First-principles data

r2SCAN + transition-state theory with r2SCAN vibrations run on HfSi (Pnma), interstitial Si (remark: this method missed its lab check on diffusion in compounds) finished: log10 D_d ∥ a (defect diffusivity in cm²/s, T = 300 °C) = -11.7
r2SCAN-D4//ωB97X-D3(BJ) run on gas-phase dissociative ionization e⁻ + tmeda → (CH3)2NCH2CH2N(CH2)CH3⁺ + H + 2 e⁻, parent molecule: tetramethylethylenediamine finished: E_th (thermochemical, 0 K) = 8.88 eV
PBEsol run on SiO2(101) (α-cristobalite, 4.9 single silanols/nm²), band of the antisymmetric Si-O stretch of O bonded to two Si (one mode per cell) at the reacting site after the step O-H* + Si(nPr)Cl3 → O-Si(nPr)Cl2* + HCl, 1.6 nm² cell (remark: such values missed their lab check in r2SCAN+rVV10; the product may have lower forms) finished: vibrational frequency in the harmonic approximation = 1086 cm-1
ωB97M-V//ωB97X-D3(BJ) run on gas-phase dissociative ionization e⁻ + GeF4(SMe2) → GeF4 + Me2S⁺ + 2 e⁻ (remark: not checked against measurements) finished: E_th (thermochemical, 0 K) = 9.04 eV
LDA run on anatase cell of 8 TiO2 units with 4 In and 4 Ta occupying Ti positions, lowest arrangement found, stress-free (remark: the same calculation in r2SCAN+rVV10 missed its lab check; these methods wrongly put other TiO2 phases below rutile) finished: ΔE_tot w.r.t. the rutile-type phase = 35.3 meV per formula unit
ωB97M-V/SMD//B3LYP-D4 run on H2SO4-aided aqueous reaction of water with the SiO2 model cluster SiF3-OSi(OH)3 that breaks the Si–O bond, 3 further explicit waters, etchant at 1 mol/L, its parts already together, associative path (remark: this method missed its lab check) finished: relative free energy of the product complex (PC) at 25 °C, with the sum of the isolated reactants set to zero = 35.3 kJ mol⁻¹
PBE0-D3(BJ) on r2SCAN+rVV10 geometries run on glassy ZrO2, one Ar atom, at one cell's bottleneck, in a ring of 5 Zr and 5 O atoms, centred 0.95 Å from the nearest atom of the undisturbed glass, closest contact Ar to O 2.41 Å (remark: not checked against measurements; a learned potential made the glass; bonds of the glass change; a lower path may be missing) finished: energy barrier for permeation from the gas phase to the highest saddle point on the most favourable path through the glass = 5.19 eV, diffusion barrier (highest point on the lowest-barrier path through the glass, relative to the lowest-energy site) = 4.00 eV
B3LYP-D4/C-PCM run on second transition state in the aqueous cleavage of the Si-F bond of Si(OSiH3)3-F (a cluster model of fluorinated SiO2) by water, 3 further explicit waters, in pure water, associative path; at this point: 3 H transfers finished: Si–F(leaving group) distance = 1.755 Å, magnitude of the imaginary vibrational frequency = 618 cm-1
r²SCAN run on Co1 Si2 (Fm-3m), freestanding 0.6-nm-diameter nanowire oriented along the [100] direction, 12 atoms per repeat, as Co4Si8 (remark: not checked against measurements; partly reconstructed from the ideal cut; magnetic here, unlike the bulk, perhaps spuriously) finished: E − E_bulk per atom at 0 K = 1.121 eV per atom, (E − E_bulk)/A at 0 K (A the nominal surface area) = 2.15 J/m2
LC-ωPBE-D3(BJ)/SMD//B3LYP-D4 run on aqueous oxidation of the Si-H bond of Si(OH)-H on an edge of a ten-atom cage cut from silicon and capped with H, as on a (100) face (a cluster model of silicon) by peracetic acid, 3 further explicit waters, etchant at 1 mol/L, multistep oxidation (remark: this method missed its lab check) finished: reactant-complex free energy at 25 °C, referenced to the free reactants = 13.7 kJ mol⁻¹, Gibbs energy change at 25 °C on going from the separated reactants to transition state 1 (Si-O formation accompanied by 3 H transfers) = 74.8 kJ mol⁻¹, Gibbs free energy change for forming the intermediate adduct from the separated reactants at 25 °C = 39.1 kJ mol⁻¹, Gibbs energy of the second transition state relative to the separated reactants (H-O forms, Si-H breaks, O-O breaks and 3 H transfers, 25 °C) = 111.4 kJ/mol, relative free energy of the product complex (PC) at 25 °C, with the sum of the isolated reactants set to zero = -424.2 kJ mol⁻¹
transition-state theory on CCSD(T)//PBE0-D3(BJ) run on gas-phase reaction Ta(OEt)5 → Ta(OH)(OEt)4 + C2H4 (remark: not checked against measurements) finished: log10 of the high-pressure-limit unimolecular rate constant k∞ in s⁻¹ at 200 °C = -15.6, log10 of the high-pressure-limit unimolecular rate constant k∞ in s⁻¹ at 300 °C = -10.5, log10 of the high-pressure-limit unimolecular rate constant k∞ in s⁻¹ at 400 °C = -6.9
ωB97X-D3(BJ) run on gaseous TiCl2(OtBu)⁻, triplet, anion of: (tert-butoxo)dichlorotitanium finished: q_Hirshfeld(Ti) = 0.18 e, partial charge per Cl atom (Hirshfeld) = -0.42 e, OtBu Hirshfeld charge = -0.34 e, net Hirshfeld spin population at the Ti site = 1.87, Hirshfeld spin on each Cl = 0.05, spin population on t-BuO (Hirshfeld) = 0.03
PBEsol on r2SCAN geometries run on one Co interstitial in organosilicate glass (SiCOH) with one CH3 per Si, charge -1, Fermi level at mid-gap, mean over cells' lowest sites (remark: not checked against measurements; the glass is a bond-switching model) finished: solution energy relative to bulk Co = 5.82 eV, E_sol (ref. free Co atom) = 0.00 eV
r²SCAN run on amorphous phase of In-Ga-Zn-O with 3:1:2 cation stoichiometry, Zn atom (bonded to 4 O; 2.90 Å from the defect) at an O vacancy holding one H (charge +1; as H on metal; the missing O was bonded to 1 In, 1 Ga and 2 Zn; nearest metals Ga at 1.7 Å, In at 2.2 Å, Zn at 2.9 Å, Zn at 3.0 Å and Zn at 3.0 Å) (remark: not checked against measurements; a learned potential made the glass; includes a lasting rearrangement of the glass; without the cell's charged background, about 0.2 eV higher per unit of positive charge; with the core hole its sign may differ) finished: initial-state Zn 1s core-level shift (CLS) from the mean Zn binding energy in the defect-free film = 0.23 eV, Zn 1s binding energy shift in the initial-state approximation, relative to the same atom without the defect = 0.08 eV
ωB97M-V//ωB97X-D3(BJ) run on pre-reactive complex for gas-phase ligand exchange between AlH(CH3)2 and SiH2I2 to form AlH(CH3)I and SiH2ICH3, singlet (remark: not checked against measurements) finished: relative enthalpy at 298 K (vs. separated reactants) = -27.4 kJ mol⁻¹
rev-vdW-DF2 run on decomposition of surface-bound CH3NH2 to surface-bound CH3 and NH2 on silicon-terminated NiSi2(111) (remark: this method missed its lab check) finished: barrier height from the adsorbed reactant to the transition state = 1.76 eV, transition-state energy relative to the gas-phase reactant = 0.68 eV